At the LDA level, a sheet of MoTe2 shows an electron affinity χ of 4.17 eV. At the HSE06 level, the (110) surface of In6P2As3Sb (space group P2/m) (3.4 Å film) (remark: doubtful: this k-mesh is coarse for a metal) shows an electron affinity χ of 4.44 eV.